FeIr2 (P2_1/m, No. 11) by r²SCAN -> magnetic moment 0.00 Bohr magnetons per atom
MgMn3SSe3 (P3m1, No. 156) by PBEsol+SOC -> magnetic moment 1.87 Bohr magnetons per atom